Calculated properties

Compound & Space group & Case & Functional & Remark & Result \\
\hline
Ni3Ag3Sn2 & Pmm2 & +1% biaxial strain in the (010) plane & SevenNet-0 (machine-learned potential) & - & energy relative to the unstrained cell 0.870 meV/atom; mean in-plane stress, positive in tension 0.878 GPa \\
YSc2N3 & P-3m1 & - & LDA & doubtful: it includes the strain energy of another functional's geometry & formation energy -2.2 eV per atom \\
MnFePd6 & Fm-3m & -1.5% biaxial strain parallel to (001) & GGA-PBE & doubtful & spin polarisation near the Fermi level -25.75 % \\
MgCdTi4O8 & F-43m & - & GGA-PBEsol & - & magnetic moment 0.1 μB per atom \\
HfZr3N4 & P-3m1 & under 8 GPa & GGA-PBEsol & - & change in volume -2.762 % \\
Mg3SeTe2 & P3m1 & +0.5% biaxial strain in the (0001) plane & GGA-PBEsol & without LO-TO splitting & highest zone-center phonon 299 cm⁻¹ \\
MgZnBr4 & Cmmm & - & RPBE & - & hole mass (harmonic mean over directions) 1.609 m_e \\
InAlP2 & P-4m2 & -1% [001] uniaxial strain & GGA-PBEsol & - & lattice constant a 4.022 Å; lattice constant c 5.605 Å; density 3.732 g/cm³; mean distance to the nearest neighbour 2.418 Å; shortest distance from P to its first shell of neighbours 2.384 Å; longest distance from P to its first shell of neighbours 2.522 Å \\
Cs3Rb3O2Br2 & Fmmm & - & GGA-PBE & - & formation energy -1.3 eV per atom \\
KYAg8 & C2/m & -4.5% biaxial strain parallel to (001) & GGA-PBE & - & lattice constant a 13.11 Å; lattice constant b 4.320 Å; lattice constant c 8.403 Å; density 7.236 g/cm³; mean distance to the nearest neighbour 2.826 Å; shortest distance from Y to its first shell of neighbours 3.091 Å \\
Si7Ge3Sn4 & Imm2 & +0.5% [010] uniaxial strain & PET-OMat-S (machine-learned potential) & - & energy relative to the unstrained cell 0.194 meV/atom; uniaxial stress, positive in tension 0.492 GPa \\
BaCuNiSb2 & I-4m2 & - & MACE-MPA-0 (machine-learned potential) & - & volume 24 Å³ per atom \\
CdPbSSe & R3m & - & revPBE & - & computed smallest direct gap 1.056 eV \\
willemite-II silicon nitride & I-43d & -4.5% biaxial strain parallel to (110) & GFN1-xTB (tight binding) & - & energy relative to the unstrained cell 56.97 meV/atom; mean in-plane stress, positive in tension -20.26 GPa \\
antiperovskite Sc3BIn & - & - & LDA & - & Poisson's ratio (Hill average) 0.232; longitudinal speed of sound in a polycrystal 6.018 km/s; transverse speed of sound in a polycrystal 3.554 km/s; elastic Debye temperature 437.6 K \\
Sr2TiRuO6 & P4/mmm & under 1.5 GPa & HSE06 & - & magnetic moment 0.2 μB per atom \\
Ba2ZrNbO6 & P4/mmm & in the unit cell of Sr2ZrNbO6 & GGA-PBEsol & - & density of states within about 0.2 eV of the Fermi level 0.227 states/eV per atom \\
SnSi7C8 & P3m1 & -3% uniaxial strain along [0001], other dimensions held & HSE06@PBE & - & computed band gap 1.9 eV \\
CsLiNb2O6 & R3m & - & vdW-DF-C09 & doubtful: it includes the strain energy of another functional's geometry & formation energy -2.6 eV per atom \\
GaAl3N4 & Cm & - & r²SCAN & - & hole mass (harmonic mean over directions) 0.736 m_e \\
MgCd2ZnSe4 & Imm2 & - & PET-OMat-S (machine-learned potential) & - & shear modulus (Hill average) 18.01 GPa; Young's modulus (Hill average) 47.83 GPa; highest zone-centre vibration of the computed cell 281.4 cm⁻¹; energy relative to the Amm2 order 5.357 meV/atom; Poisson's ratio (Hill average) 0.328; longitudinal speed of sound in a polycrystal 3.846 km/s \\
Sc4AlN5 & C2/m & - & LDA & - & formation energy -2.1 eV per atom \\
CdTiP2 & R3m & - & HSE06 & - & computed band gap 0.8 eV \\
NiAs-type scandium monotelluride & - & ε_biax = +3% in the (0001) plane, all other strains zero & SCAN & - & density of states within about 0.2 eV of the Fermi level 0.716 states/eV per atom \\